1. low-density a-InGaZnO4 model with ρ = 5.24 g·cm⁻³, O atom (bonded to 1 In, 1 Ga and 1 Zn; 2.42 Å from the defect) at an O vacancy (charge +2; the missing O was bonded to 1 In, 1 Ga and 1 Zn; nearest metals In at 2.3 Å, Zn at 2.4 Å, Ga at 2.8 Å, In at 3.1 Å and Ga at 3.4 Å): r²SCAN (remark: not checked against measurements; a learned potential made the glass; without the cell's charged background, about 0.2 eV higher per unit of positive charge; with the core hole its sign may differ) initial-state O 1s core-level shift (CLS) from the mean O binding energy in the defect-free film 0.18 eV, initial-state oxygen 1s core-electron binding energy minus that of the same atom without the defect 0.64 eV